At the PBEsol level, TaGaSrO5 (C2/c, No. 15) (-1.5% uniaxial strain parallel to [010]) shows a hole eff. mass (directional harmonic avg.) of 2.570 m_0, an elastic strain energy of 1.975 meV per atom and a longitudinal stress in uniaxial tension (+) or compression (−) of -2.917 GPa. According to r2SCAN+D3(BJ), GeP2O6F2 (P-3, No. 147) (lattice fixed to that of TiP2O6F2) (remark: doubtful) has a hole eff. mass (directional harmonic avg.) of 2.921 m_0. At the r2SCAN level, InKP2S7 (C2, No. 5) (at 1 GPa) (remark: doubtful) shows a hole eff. mass (directional harmonic avg.) of 1.353 m_0. At the PBEsol level, NaPuCO5 (P63/mmc) (+3.6% biaxial strain in the (11-20) plane) shows a hole eff. mass (directional harmonic avg.) of 9.249 m_0, a highest spin moment of any atom of 2.365 μ_B, an elastic strain energy of 7.851 meV per atom and an average in-plane stress (tensile positive) of 2.566 GPa. At the MGGAC level, KIBr6 (P-1, No. 2) (remark: doubtful) shows a hole eff. mass (directional harmonic avg.) of 1.335 m_0. According to r2SCAN+rVV10, CuMn2NbO6 (R3) has a hole eff. mass (directional harmonic avg.) of 3.514 m_0 and a highest spin moment of any atom of 4.182 μ_B. At the LDA level, C8H6Se2 (P21/c) shows a hole eff. mass (directional harmonic avg.) of 2.107 m_0. At the HLE16 level, InCrF6 (R-3, No. 148) (remark: doubtful) shows a hole eff. mass (directional harmonic avg.) of 6.795 m_0. According to rVV10, Sn6H16O4P2 (P-1, No. 2) (+1.5% biaxial (100) strain at constant perpendicular cell length) (remark: doubtful: it relaxed to a cell whose proportions differ from the given one's by over 8%) has a hole eff. mass (directional harmonic avg.) of 1.470 m_0, an elastic strain energy of 0.812 meV per atom and an average in-plane stress (tensile positive) of 0.553 GPa. According to r2SCAN, Cd4SSe3 (Amm2) has a hole eff. mass (directional harmonic avg.) of 0.291 m_0. At the PBEsol level, AuNa2Rb2Br2Cl (P2/m, No. 10) (remark: doubtful) shows a hole eff. mass (directional harmonic avg.) of 0.966 m_0. At the rSCAN level, a two-dimensional (2D) nanosheet of Sn3TeSeS4 (remark: doubtful) shows a hole eff. mass (directional harmonic avg.) of 0.587 m_0. According to r2SCAN, WNbLiO6 (P-421m, No. 113) has a hole eff. mass (directional harmonic avg.) of 2.393 m_0 and a median photon energy hν for optical transitions of 6.124 eV. According to LDA, Sn2N2BrI (Pmm2, No. 25) has a hole eff. mass (directional harmonic avg.) of 0.470 m_0. At the SOGGA11 level, TiZrSr2O6 (C2/m, No. 12) (remark: doubtful) shows a hole eff. mass (directional harmonic avg.) of 1.827 m_0. According to PBEsol, Al3AgP2Se2 (P-4m2, No. 115) (remark: doubtful) has a hole eff. mass (directional harmonic avg.) of 0.468 m_0. According to LAK, CdAg2SiS3Te (Cm, No. 8) has a hole eff. mass (directional harmonic avg.) of 0.903 m_0. According to TASK, CdKCl2Br (P4/mmm, No. 123) (remark: doubtful) has a hole eff. mass (directional harmonic avg.) of 0.591 m_0. At the LDA level, CTe2 (Pnma, No. 62) shows a hole eff. mass (directional harmonic avg.) of 0.596 m_0. According to r2SCAN+D3(BJ), GaAl2P3 (Cc) (+2% uniaxial strain along [100]) has a hole eff. mass (directional harmonic avg.) of 0.328 m_0, an elastic strain energy of 3.512 meV per atom and a longitudinal stress in uniaxial tension (+) or compression (−) of 2.832 GPa. According to r2SCAN, PbTlI3 (Cmcm, No. 63) (+3.6% biaxial (001) strain at constant perpendicular cell length) (remark: doubtful) has a hole eff. mass (directional harmonic avg.) of 0.875 m_0. At the PBEsol level, HfLi2BaSe4 (I-42m, No. 121) shows a hole eff. mass (directional harmonic avg.) of 0.744 m_0, a modulus of rigidity (Hill average) of 13.23 GPa, a VRH Young's modulus of 35.16 GPa, a Hill-averaged Poisson ratio of 0.329 and a polycrystalline P-wave velocity of 3.182 km/s. At the HSE06+D3 level, GaAgP2SeS5 (P1, No. 1) (remark: doubtful) shows a hole eff. mass (directional harmonic avg.) of 1.008 m_0. According to r2SCAN, ordered Sn1.5Si1.5N4 (C2, No. 5) (+1% uniaxial strain parallel to [001]) (remark: doubtful) has a hole eff. mass (directional harmonic avg.) of 1.545 m_0. At the SCAN+rVV10 level, In3AuO6 (P-1) (at 2 GPa) shows a hole eff. mass (directional harmonic avg.) of 1.184 m_0. According to PBEsol, Ga2In2P3As (Pm, No. 6) ((001) biaxial strain, ε = -0.75%) (remark: doubtful: the gap is so narrow that the bands may be inverted) has a hole eff. mass (directional harmonic avg.) of 0.108 m_0. According to WC, SrMg2PbTe4 (P2/m) (remark: doubtful) has a hole eff. mass (directional harmonic avg.) of 0.348 m_0. At the r2SCAN level, CdGeCl6 (R-3, No. 148) (remark: doubtful) shows a hole eff. mass (directional harmonic avg.) of 1.933 m_0. At the mBEEF level, PbLi2GeSe4 (I-42m, No. 121) (remark: doubtful: it relaxed to a cell whose proportions differ from the given one's by over 8%) shows a hole eff. mass (directional harmonic avg.) of 0.480 m_0. At the r2SCAN level, AlAgSe2O8 (C2/m, No. 12) (at 4 GPa) (remark: doubtful) shows a hole eff. mass (directional harmonic avg.) of 2.186 m_0. At the r2SCAN+D3(BJ) level, Zr2Hf2S7Se (P3m1, No. 156) shows a hole eff. mass (directional harmonic avg.) of 0.335 m_0. At the mBEEF level, Fr3NaBrCl3 (Amm2) (remark: doubtful) shows a hole eff. mass (directional harmonic avg.) of 1.778 m_0.